Computed values

When O interstitial near the amorphous Al2O3/amorphous SiO2 interface (depth 5.6 Å in amorphous SiO2 measured from interface 1, bonds to 1 O and 1 Si in the +1 charge state and to 2 Si in the -2 state) is calculated with TASK (remark: one site in one model; a metastable level in HSE06; not converged with the cell's size; the same calculation in HSE06 missed its lab check), the (0/-1) charge transition level above the a-Al2O3 VBM is 3.05 eV and the (-1/-2) charge transition level above the a-Al2O3 VBM is 2.12 eV.